First-principles data

β-AlNaO2 (010), t_film = 3.5 Å by SCAN -> electron affinity 2.53 eV
MoRu6W (space group Amm2), Ru_W^0, 32-atom simulation cell, -4.5% equibiaxial strain parallel to (11-20) by GGA-PBE -> mean outward shift of the defect site's first shell of neighbours -0.016 Å, largest shift of a host atom 0.030 Å